Computed values

Calculations on SrCaTe2 (P4/mmm) with PBEsol on HSE06 bands+SOC yield an electron mobility at 300 K (mean over directions) of 65.79 cm²/(V s), an electron mobility at 300 K (in the basal plane) of 64.89 cm²/(V s), an electron mobility at 300 K (along c) of 67.59 cm²/(V s), a hole mobility at 300 K (mean over directions) of 51.06 cm²/(V s), a hole mobility at 300 K (in the basal plane) of 51.75 cm²/(V s) and a hole mobility at 300 K (along c) of 49.67 cm²/(V s).